Compound & Space group & Theory & Remark & Result \\
\hline
KAuS2 & P4/mbm & optB88-vdW & - & reciprocal of the direction-averaged inverse hole effective mass 2.183 m₀ \\
K2ZnCdSTe2 & Cm, monoclinic & r²SCAN+D4 & - & reciprocal of the direction-averaged inverse hole effective mass 0.523 m₀ \\
CdBe6S7 & R3m, rhombohedral & DFT (r2SCAN) & - & reciprocal of the direction-averaged inverse hole effective mass 0.748 m₀ \\
LiAgGa2S4 & I-4, tetragonal & DFT (r2SCAN) & doubtful & reciprocal of the direction-averaged inverse hole effective mass 1.797 m₀ \\
Ag2CuTaTe4 & P-42m, tetragonal & DFT (r2SCAN) & - & reciprocal of the direction-averaged inverse hole effective mass 0.610 m₀ \\
SrGe2Cl6 & C2/m, monoclinic & r²SCAN+rVV10 & - & reciprocal of the direction-averaged inverse hole effective mass 2.689 m₀ \\
K2LaYTe4 & P2/m, monoclinic & r²SCAN+D3(BJ)-ATM & - & reciprocal of the direction-averaged inverse hole effective mass 0.437 m₀; maximum zone-centre phonon frequency ω_max of the modelled cell 169.5 cm^-1 \\
BNbO4 & F-43m & TASK & doubtful & reciprocal of the direction-averaged inverse hole effective mass 1.990 m₀ \\
Ag2TlBiCl6 & R3, rhombohedral & SG4 & doubtful & reciprocal of the direction-averaged inverse hole effective mass 1.168 m₀ \\
Zr2PtS4Se2 & C2/m, monoclinic & r²SCAN+D3(BJ) & - & reciprocal of the direction-averaged inverse hole effective mass 0.504 m₀ \\
ordered Sn0.5Ge0.5Se2 & P-42c, tetragonal & HISS & - & reciprocal of the direction-averaged inverse hole effective mass 0.463 m₀ \\
TiSiO4 & I41md, tetragonal & hybrid DFT (HSE06) & - & reciprocal of the direction-averaged inverse hole effective mass 1.549 m₀ \\